According to r2SCAN+rVV10, a freestanding Hf₀.₅Zr₀.₅O₂ membrane with (001) faces and 6 cation layers, derived from the tetragonal P42/nmc polymorph (3.6 × 3.6 × 5.2 Å cell setting, Hf/Zr ordered in alternate layers, 1 O removed per 26 Å² of each surface and 2 Cl added per atom removed) (remark: not checked against measurements; the film left that phase as it relaxed, and what it became depends on the search) has a mean bond length in cation layer 1 (counted from the surface, mean of both faces) of 2.142 Å, a mean bond length in cation layer 2 (counted from the surface, mean of both faces) of 2.130 Å and a mean bond length in cation layer 3 (counted from the surface, mean of both faces) of 2.118 Å.
According to r2SCAN+rVV10, an unsupported (011) nanosheet comprising 8 cationic layers of orthorhombic Pca21-HfO₂ (polar c axis, 1 O adsorbed as peroxide per 37 Å² cell on each surface) (remark: not checked against measurements; it may have no barrier to the lower form; only metastable) has a mean bond length in cation layer 1 (counted from the polarization's positive face) of 2.091 Å, a mean bond length in cation layer 2 (counted from the polarization's positive face) of 2.159 Å, a mean bond length in cation layer 3 (counted from the polarization's positive face) of 2.127 Å, a mean bond length in cation layer 4 (counted from the polarization's positive face) of 2.118 Å, a mean bond length in cation layer 5 (counted from the polarization's positive face) of 2.113 Å and a mean bond length in cation layer 6 (counted from the polarization's positive face) of 2.129 Å.
According to r2SCAN+rVV10, a slab model of the monoclinic ZrO₂ (010) surface (P21/c, free-standing, 6 cation layers) (peroxo groups on both surfaces from 2 additional O per 27 Å² on each) (remark: not checked against measurements) has a mean bond length in cation layer 1 (counted from the surface, mean of both faces) of 2.185 Å, a mean bond length in cation layer 2 (counted from the surface, mean of both faces) of 2.153 Å and a mean bond length in cation layer 3 (counted from the surface, mean of both faces) of 2.138 Å.